Simulation summary

r2SCAN meta-GGA predicts that Cl on O's site in amorphous InGaZnO4 of low density (5.24 g/cm³) (at an O site originally bonded to Ga at 1.82 Å, Ga at 1.89 Å, Zn at 2.03 Å) (remark: a learned potential made the glass; not checked against measurements; one site in one model) has a V_O filling energy per ½Cl₂ (charge 0 vacant, +1 occupied, εF at the CBM, negative if energy is released) of -2.95 eV and a V_O filling energy per ½Cl₂ (charge +2 vacant, +1 occupied, εF at the CBM, negative if energy is released) of -2.35 eV.